[r2SCAN meta-GGA] α-mercury sulfide, As_S defect, substitution level 1/12: cell spin magnetic moment = 0.999 μB, largest single-site spin moment (m_max) = 0.344 μB
[GGA-PBE] Ca1 I1 P1 Zn1 in R3m, V_Zn^× defect, 28-site supercell (remark: doubtful): cell spin magnetic moment = 0.219 μB, largest single-site spin moment (m_max) = 0.026 μB
[GGA-PBEsol] cubic Laves phase cerium dialuminide, Sn_Al defect, substitution level 1/16 (remark: doubtful): cell spin magnetic moment = 6.043 μB
[PBE+D3] InGa3Se3S in P3m1, As substituting for Se (site 3 of 3), 1 in 12 (remark: doubtful): cell spin magnetic moment = 0.426 μB, largest single-site spin moment (m_max) = 0.095 μB